First-principles data

According to DFT (LDA), a sheet of GaTe (+0.8% biaxial strain in its plane) has a calculated band gap of 1.4 eV.